DFT (r2SCAN) run on ferroelectric orthorhombic HfO2, interstitial bromine diffusion, path: the lowest for long-range travel along one line, charge +1 (remark: a rival form or path lies close; not checked against measurements) finished: migration volume (positive if pressure raises the barrier) = -1.7 Å³, strain derivative of the migration barrier for biaxial strain in the (001) plane (tensile positive) = 117 meV/%, strain derivative of the migration barrier for uniaxial stress along [100] (tensile strain positive) = 61 meV/%